Simulation summary

## InGaS3 in Cmc21, -3% uniaxial strain along [100]
r²SCAN+D3(BJ)-ATM results
energy relative to the unstrained cell: 6.926 meV/atom
uniaxial stress, positive in tension: -3.364 GPa